With PBEsol ΔSCF on r2SCAN+rVV10 geometries, we obtain for a C atom (in C6H7; bonded to 3 C, and to Ni of the surface) of reacted Pt(MeCp)Me3 (split into C2H6Pt (on Ni and Si), C6H7 (on Ni and Si) and CH3 (on Si)) on bare NiSi (010) substrate (Pnma axes, b < a, c) (adsorption density 0.89 nm⁻²) (remark: not checked against measurements; the thin slab distorts; the surface is metastable, as it has a lower form; other products may be lower) a core-level C 1s binding-energy shift (relative to C bonded to 3 C and Pt in gaseous Pt(MeCp)Me3, after adding the adsorbate-free surface's work function) of -1.29 eV.

With HISS, we obtain for interstitial N near the interface of HfO2/SiO2 on Si(001) (model 2) (0.3 Å into the amorphous SiO2 from interface 3, the second interface of SiO2 with HfO2, bonded to 1 Hf + 1 O + 1 Si at charge 0, bonded to 1 O + 2 Si at charge -1) (remark: one site in one model; its depth differs with its charge; the same calculation in HSE06 missed its lab check) a (0/-1) charge transition level above the Si VBM of 0.08 eV.